Simulation summary

GFN1-xTB (tight binding) gives MoW3SSe7 (P3m1) (under biaxial strain of +2% in the (0001) plane) a hole eff. mass (directional harmonic avg.) of 0.713 mₑ, an energy relative to the unstrained structure of 8.712 meV per atom and an average in-plane stress (tensile positive) of 3.608 GPa. r2SCAN+D4 predicts that CuAu3 (Pm-3m) (+2% [001] uniaxial strain, lateral dimensions fixed) has a calculated energy gap of 0.00 eV. When unstrained CuAu3 (ordered L1_2, Pm-3m) is measured, the band gap is 0 eV (metallic, no gap). PBEsol predicts that Na2SiO3 (Cmc21) (under biaxial strain of -2.4% in the (010) plane) has a calculated energy gap of 4.00 eV. PBEsol predicts that Ga3PAs2 (P3m1) has a hole eff. mass (directional harmonic avg.) of 0.115 mₑ, a Hill-averaged shear modulus GH of 46.32 GPa, an E_Hill of 115.0 GPa, a C11 of 143.5 GPa and a C12 of 43.18 GPa.